First-principles data

r2SCAN+U gives VMg<sub>2</sub>O<sub>4</sub> [I4<sub>1</sub>/amd, No. 141] a frequency-pressure slope of the highest phonon mode of 5.0 cm-1/GPa, a mode gamma of the highest-energy phonon of 1.09, a lowest Grüneisen parameter among modes from 50 cm-1 upward of -0.7 and a bulk modulus of 169 GPa.
r²SCAN predicts that Co<sub>2</sub>YGe<sub>2</sub> [I4/mmm, No. 139] has a frequency-pressure slope of the highest phonon mode of 4.0 cm-1/GPa, a mode gamma of the highest-energy phonon of 1.66, a lowest Grüneisen parameter among modes from 50 cm-1 upward of 1.4 and a bulk modulus of 122 GPa.